First-principles data

compound & symmetry & case & method & remark & surface energy per unit area [J m-2] \\
\hline
PdNiGeSi(0 1 0) & Pmc2_1 & 18.2 Å slab & GGA-PBEsol & doubtful: it includes the strain energy of another functional's geometry & 1.77 \\
cubic LaH3(1 1 0) & - & 11.7 Å slab & PBE+D3(BJ) & doubtful: it includes the strain energy of another functional's geometry & 1.04 \\
LaBC(1 0 0) & I4mm & 8.0 Å slab & r²SCAN & - & 0.83 \\
β-Ga2Se3(0 1 0) & Cc & 17.5 Å slab & PET-OMAD-S (machine-learned potential) & - & 0.36 \\